1. amorphous Al2O3 with 7.2 F atoms/nm², surface Al atom (bonded to F and 4 O, and to F of the adsorbate; 3.5 Å below the adsorbate-free surface's top heavy atom) beside reacted NF3 (split into NO (with O from the slab, with no bond to the surface) and 3 × F (on Al)), coverage 0.90 × 10¹⁴ cm⁻²: r2SCAN+rVV10 (remark: one small patch, and a learned potential made the glass; the surface is metastable, as it has a lower form; other products may be lower) Al-F bond distance 1.75 angstrom, minimum bond distance r_min(Al–O) 1.88 angstrom, maximum Al–O bond length 1.95 angstrom, interatomic distance of the Al-F bond (substrate to adsorbate) 1.89 angstrom